DFT results

Task: estimate the r²SCAN+rVV10 result for the (011) surface of Nb2SeF14 (space group P21/c).
Answer: surface energy 0.17 J/m2

Task: estimate the DFT-PBEsol result for the (0001) surface of Ba2Pb(AsO4)2 (space group R-3m).
Answer: surface energy 0.46 J/m2